PBEsol+D3(BJ) predicts that a neutral Ga vacancy (site 1 of 5) in Ga5P3As2 in Cm (30-atom cell, from the pure elements) (remark: doubtful: it includes the strain energy of another functional's geometry) has a formation energy E_f of 2.9 eV.